Compound  Symmetry  Case  Method  Remark  Result
PtPdSi2  Pmn21  -  DFT (PBEsol)  -  d$_{max}$ from Pd to its first coordination shell 2.893 Å
Ba$_2$PdO$_3$  No. 71  under biaxial strain of +1.5% in the (001) plane  DFT (r2SCAN)  -  d$_{max}$ from Pd to its first coordination shell 2.083 Å; strain perpendicular to the (001) plane -0.866 %
PdNiSi2  Pmc21  -1% uniaxial strain along [001]  DFT (PBEsol)  -  d$_{max}$ from Pd to its first coordination shell 2.776 Å; strain averaged over the two transverse directions 0.320 %
PdCdSi  No. 69  under 1.5 GPa pressure  DFT (PBEsol)  -  d$_{max}$ from Pd to its first coordination shell 2.740 Å; relative change in volume ΔV/V$_0$ -1.191 %
PdBrCl  No. 9  -1% axial strain in the [100] direction  rev-vdW-DF2  -  d$_{max}$ from Pd to its first coordination shell 2.441 Å; strain averaged over the two transverse directions 0.227 %
cementite-type Pd$_3$P  -  -1.6% axial strain in the [010] direction  DFT (r2SCAN)  -  d$_{max}$ from Pd to its first coordination shell 2.553 Å; strain averaged over the two transverse directions 0.575 %
PdTeSe  No. 12  +1.5% axial strain in the [010] direction  DFT (PBE)  -  d$_{max}$ from Pd to its first coordination shell 2.710 Å; strain averaged over the two transverse directions -0.533 %
Rb2Pd3Se4  Fddd  -  DFT (r2SCAN)  -  d$_{max}$ from Pd to its first coordination shell 2.478 Å
CoPdSi$_2$  No. 4  under biaxial strain of -0.5% in the (001) plane  DFT (PBE)  -  d$_{max}$ from Pd to its first coordination shell 2.886 Å; strain perpendicular to the (001) plane 0.688 %
Ti$_2$V$_2$Si$_3$Pd  No. 6  +2% axial strain in the [001] direction  DFT (r2SCAN)  -  d$_{max}$ from Pd to its first coordination shell 3.080 Å; strain averaged over the two transverse directions -0.649 %
ordered PdGe$_{0.25}$Si$_{0.75}$  No. 6  under biaxial strain of -1% in the (010) plane  DFT (r2SCAN)  -  d$_{max}$ from Pd to its first coordination shell 2.973 Å; strain perpendicular to the (010) plane 1.329 %
Pt3Pd5Ge8  Pm  -0.5% biaxial strain in the (100) plane  DFT (PBE)  -  d$_{max}$ from Pd to its first coordination shell 3.031 Å; strain perpendicular to the (100) plane 0.582 %
ordered PdSi$_{0.5}$Ge$_{0.5}$  No. 4  -  DFT (PBE)  doubtful  d$_{max}$ from Pd to its first coordination shell 3.147 Å
ordered PdNiGe$_{0.5}$Si$_{1.5}$  No. 6  under biaxial strain of +3% in the (001) plane  DFT (PBEsol)  -  d$_{max}$ from Pd to its first coordination shell 2.936 Å; strain perpendicular to the (001) plane -3.403 %
PdCrO$_2$  No. 12  under biaxial strain of -2.25% in the (010) plane  DFT (PBE)  -  d$_{max}$ from Pd to its first coordination shell 1.987 Å; strain perpendicular to the (010) plane 2.050 %
PdZnAl6  Pmmm  -3% uniaxial strain along [100]  DFT (PBEsol)  -  d$_{max}$ from Pd to its first coordination shell 2.828 Å; strain averaged over the two transverse directions 1.015 %
PdNi$_3$Ge$_2$Si$_2$  No. 6  under biaxial strain of +1.5% in the (010) plane  DFT (PBE)  -  d$_{max}$ from Pd to its first coordination shell 2.966 Å; strain perpendicular to the (010) plane -2.383 %
Pt$_3$PdZn$_4$  No. 25  -  DFT (PBEsol)  -  d$_{max}$ from Pd to its first coordination shell 2.786 Å
PdPBr  No. 19  -  DFT (PBE)  -  d$_{max}$ from Pd to its first coordination shell 2.628 Å
PtPd2NiSi4  Pm  at 6 GPa  DFT (PBEsol)  -  d$_{max}$ from Pd to its first coordination shell 2.814 Å; relative change in volume ΔV/V$_0$ -3.060 %
Fe$_7$Pd  No. 65  -  DFT (PBE)  -  d$_{max}$ from Pd to its first coordination shell 3.027 Å
MnP-type PdSi  -  under biaxial strain of +1.6% in the (010) plane  DFT (PBEsol)  -  d$_{max}$ from Pd to its first coordination shell 2.914 Å; strain perpendicular to the (010) plane -2.575 %
PdSeS  Pca21  -  rVV10  -  d$_{max}$ from Pd to its first coordination shell 2.501 Å
BaPd$_2$SbBi  No. 25  under biaxial strain of +1.2% in the (001) plane  DFT (PBE)  -  d$_{max}$ from Pd to its first coordination shell 2.836 Å; strain perpendicular to the (001) plane -1.346 %